{"compound": "H interstitial in amorphous In-Sn-Zn-O (In:Sn:Zn = 1:1:1)", "system": "150-atom supercell, sample 6", "method": "HSE06 + transition-state theory with r2SCAN prefactors", "remark": "a learned potential made the glass; the activation energy is too high, to judge by measurements on In-Ga-Zn oxides", "log10 of the defect's diffusivity in cm²/s (charge +1, at 100 °C)": -19.7, "log10 of the defect's diffusivity in cm²/s (charge +1, at 200 °C)": -15.8, "log10 of the defect's diffusivity in cm²/s (charge +1, at 300 °C)": -13.3, "log10 of the defect's diffusivity in cm²/s (charge +1, at 400 °C)": -11.5}